| crystal | space group | case | theory | remark | result |
|---|---|---|---|---|---|
| orthorhombic SrHfO$_{3}$ (strontium hafnate) | Pnma | substitutional tantalum impurity at the hafnium site (Ta$_\text{Hf}$), 25% Ta substitution | r2SCAN | doubtful | net spin moment of the cell 0.294 μB; largest spin moment on one atom 0.090 μB |
| CaPdPb | P-62m | neutral Pd vacancy (next to 3 Ca and 6 Pb), 27-atom cell | r2SCAN | - | density of states within about 0.4 eV of the Fermi level 0.454 states/eV per atom |